First-principles data

Compound	Symmetry	System	Theory	Remark	Result	measured
Sb2GaP2As	Cm	on the lattice of In2GaP2As	DFT-PBE	-	average nearest-neighbour interatomic distance 2.510 angstrom; ⟨d_NN⟩ (Sb site, 4-fold coordination) 2.780 angstrom	-
FeAl2F9	P-3m1	(0001) in-plane biaxial strain of -1%	DFT (LDA)	-	highest spin moment of any atom 4.311 Bohr magnetons	-
AgAl5S8	F-43m	pressure: 12 GPa	optB88-vdW	-	direction-averaged hole mass m_h (harmonic mean) 0.923 m0	-
CoNiSi4	R-3m	-	PW91	-	density of states N(E) averaged over approximately E_F ± 0.2 eV 0.182 states/eV per atom	-
tetragonal TaRu	-	input structure: Cmmm, No. 65	DFT (r2SCAN)	-	E_f -0.34 eV per atom	-
InAlN2	P3m1	-	GW (G₀W₀@PBE)	-	computed minimum direct band gap 1.234 eV	Al0.5In0.5N (alloy, wurtzite, P63mc): optical gap 2.56 eV (film, sputtered on sapphire, degenerate n-type 10^20-10^21 cm-3, Burstein-Moss shifted)
La3LuO6	P3m1	-	DFT-PBE	-	length of lattice vector a 3.856 angstrom; c lattice constant 12.15 angstrom; density ρ 7.300 g/cm³; average nearest-neighbour interatomic distance 2.354 angstrom	-
In3AlNSb3	Pmm2	(001) in-plane biaxial strain of +1%	DFT-PBE	-	length of lattice vector a 4.347 angstrom; cell length b 4.400 angstrom; c lattice constant 12.12 angstrom; density ρ 5.375 g/cm³; average nearest-neighbour interatomic distance 2.595 angstrom; smallest first-neighbour distance of indium 2.372 angstrom	-
Sr2LuFeO5	Ima2	-	PBE+U	-	cell volume per atom 15.5 A^3/atom	-
MoFeCu2	Pmmm	-	rSCAN	-	density of states N(E) averaged over approximately E_F ± 0.4 eV 0.734 states/eV per atom; highest spin moment of any atom 2.575 Bohr magnetons	-
ThZn2	P6/mmm	applied [1-100]–[11-20] shear of +1.2%	LAK	-	density of states N(E) averaged over approximately E_F ± 0.2 eV 1.019 states/eV per atom	-
TiSnS4	-	sheet, on the lattice of ZrSnS4	DFT-PBEsol	-	ionization potential (IP) 6.59 eV	-
Ga2AlSb3	Imm2	-	DFT-PBE	-	K_0 46 GPa	-
SrPbO3	Pm-3m	-	vdW-DF-cx	doubtful: it includes the strain energy of another functional's geometry	relative total energy (Cmcm phase taken as zero) 167.4 meV atom⁻¹	-
KLaHf2O6	Amm2	-	SevenNet-l3i5 (machine-learned potential)	-	lowest zone-center optical phonon frequency (negative if imaginary) -27.53 cm⁻¹	-
ordered Sn0.2Si0.8C	R3m	-	DFT-PBE	-	C13 48.35 GPa; C33 470.6 GPa; C44 129.6 GPa	-
L12 Fe3Ga	-	-2.4% uniaxial deformation along [001]	LAK	-	net magnetization 1.88 μB/atom	-
W4S3Se5	P3m1	P3m1 order with 15% unlike pairs	HSEsol	-	computed E_gap 0.86 eV	-
Na2PdI6	I4/mmm	-	BLYP	doubtful: the gap is so narrow that the bands may be crossed or inverted	computed E_gap 0.11 eV	-
orthorhombic SrSnO3	Pnma	-	PBE+D3	-	computed E_gap 1.85 eV	band gap 4.16 eV
FeMnPdNi	Pmmm	+2% uniaxial deformation along [010]	PET-OMat-S (machine-learned potential)	-	cell volume per atom 13.1 A^3/atom	-
Al3P2As	P3m1	-	DFT (r2SCAN)	-	electron effective mass m* 0.33 m0	-
LiScS2	R-3m	-3% (0001) biaxial strain, out-of-plane dimension fixed	hybrid DFT (HSE06)	-	computed E_gap 2.06 eV	-
rutile GeO2	P42/mnm	+1% uniaxial deformation along [100]	HSE06+D3(BJ)	-	computed E_gap 3.52 eV	unstrained GeO2 (rutile, P42/mnm): optical gap 5.35 eV (direct-allowed transition)